First-principles data

Formula, System, Functional, Remark, Result
amorphous HfO2 surface with an OH density of 6.7 nm⁻², "HfCl4 adsorbed on a full inhibitor layer of 1-hexyne (bound by BuCCH + OH* → C6H9* + H2O; 5.0 per nm²), less one molecule per cell,, 1.19 nm² periodic slab model", transition-state theory on HSE06-D3(BJ)//r2SCAN+rVV10, not checked against measurements; it binds more strongly between the inhibitors; one patch of a glass that a learned potential made; rates may be too high at low temperature; with estimated vibrations, "Arrhenius desorption activation energy of the intact molecule at 250 °C 0.58 eV; log10[k_des,mol (s⁻¹)] at 150 °C 9.5; log10[k_des,mol (s⁻¹)] at 250 °C 10.9; log10[k_des,mol (s⁻¹)] at 350 °C 11.8"
amorphous SiO2 surface with an OH density of 4.1 nm⁻², "reaction O-H* + Al(iBu)3 → O-Al(iBu)2* + isobutane (Al(iBu)3 = triisobutylaluminium) at a full inhibitor layer of (dimethylamino)trimethylsilane (bound by SiMe3(NMe2) + H* → SiC3H9* + C2H7N; 2.8 per nm²), 1.45 nm² periodic slab model", rev-vdW-DF2//r2SCAN+rVV10, not checked against measurements; one patch of a glass that a learned potential made; the slab has a lower form, "saddle-point energy relative to the isolated reactants 1.25 eV; reaction barrier from the adsorbed state 1.92 eV; increase in TS energy caused by the inhibitor, relative to the uninhibited surface, each at its best site 2.18 eV; energy change of reaction from isolated reactants to adsorbed products -1.67 eV; reaction energy including product desorption, relative to the separated reactants -1.26 eV"
bare TiN(100) slab, "reaction Co(CO)3(NO) → Co(CO)3* + NO* at a full inhibitor layer of butanethiol (bound by BuSH → C4H9S* + ½ H2; 5.6 per nm²), 1.78 nm² periodic slab model", optB88-vdW//r2SCAN+rVV10, "not checked against measurements; other bonds change too; the inhibitors move aside, over an unknown barrier; the reference layer relaxed to a lower form; the top is only an upper limit; the top may be a constrained point on the way into the layer", "saddle-point energy relative to the isolated reactants 2.28 eV; increase in TS energy caused by the inhibitor, relative to the uninhibited surface, each at its best site 3.35 eV"
bare Ru(0001), "hydridodimethylaluminium adsorbed, 1.01 nm² cell, gas at 10 Pa", transition-state theory on rev-vdW-DF2//r2SCAN+rVV10, this method missed its lab check on desorption, "log10(θ) at adsorption-desorption equilibrium for the intact molecule, 250 °C, reactions ignored 0.0"
pristine W(110), "reaction Mo(CO)6 → Mo(CO)5* + CO* at a full inhibitor layer of trimethoxy(phenyl)silane (bound by SiPh(OMe)3 → SiC9H13O3* + ½ H2; 1.3 per nm²), less one molecule per cell,, A = 1.48 nm², P = 10 Pa", transition-state theory on r2SCAN+rVV10, not checked against measurements; an upper limit; with estimated vibrations, "log₁₀ of the net reaction rate per surface site (s⁻¹) at 150 °C, side reactions ignored 4.2; log₁₀ of the net reaction rate per surface site (s⁻¹) at 250 °C, side reactions ignored 4.2; log₁₀ of the net reaction rate per surface site (s⁻¹) at 350 °C, side reactions ignored 4.1"